At the rev-vdW-DF2 level, Ge2SSe (Pmn21) shows a largest Se–ligand distance in the first coordination shell of 2.598 Å.
According to HSE06, Al3B3N5Sb (Amm2) has a computed band-gap energy of 0.00 eV.
At the PBE+D3(BJ) level, HfSnS₃Se (Cm) (ε_biax = -1% in the (001) plane) shows a volume of 22.7 Å³ per atom.
According to r²SCAN, HfZr3S8 (P-4m2) has a hole eff. mass (directional harmonic avg.) of 0.426 mₑ.
According to PBEsol, AlB₂N₂P (Cm) (remark: doubtful: it includes the strain energy of another functional's geometry) has a heat of formation of -0.53 eV per atom.
According to r²SCAN, Ta3SnTe6 (P63/mcm) (remark: doubtful: it includes the strain energy of another functional's geometry) has a heat of formation of -0.32 eV per atom.
At the PBE+D3 level, ordered InGa₀.₅Al₀.₅S₃ (R3) shows a volume of 20.0 Å³ per atom.
According to PBEsol0, Ce₂SnO₆ (P3̄m1) has a computed Eg (direct) of 3.926 eV.
According to PBE, Cs₂TlBiBr₆ (Fm3̄m) (ε_biax = +0.75% in the (001) plane) has a volume of 44.7 Å³ per atom.
According to PBEsol, ordered Ba₀.₅Sr₀.₅TiO₃ (Amm2) (uniaxial strain ∥ [001]: -4.5%, transverse dimensions constant) has an average distance from each atom to its closest neighbor of 2.087 Å, a shortest O–neighbor distance in the first coordination shell of 1.925 Å and a largest O–ligand distance in the first coordination shell of 2.003 Å.
At the PBEsol level, Pb₃CdSSe₃ (R3m) (ε_biax = -1% in the (0001) plane) shows a lattice strain perpendicular to the (0001) planes of 1.123 %.
At the MACE-MPA-0+D3(BJ) (machine-learned potential) level, ZrGeO4 (I-4m2) shows a bulk modulus K of 171 GPa. When ZrGeO4 (I41/a) is measured, the bulk modulus is 238 GPa.
At the PBEsol level, rhombohedral aluminium carbide (ε_biax = +3.6% in the (112̄0) plane) shows an E(ε) − E(0) of 31.86 meV atom⁻¹ and a mean in-plane normal stress in the tension-positive convention of 11.55 GPa.
At the HSE06@PBE level, ordered Ge₀.₅Si₀.₅S₂ (I4̄) ((001) plane strained biaxially by +2%, remaining dimensions unchanged) shows a computed band-gap energy of 3.51 eV.
According to WC, LiCaSn (P6̄m2) has a volume of 24.3 Å³ per atom.
According to LDA, Ti₃In (Pm3̄m) has a lowest optical-branch frequency at the BZ center (negative for an imaginary mode) of 162.9 cm-1.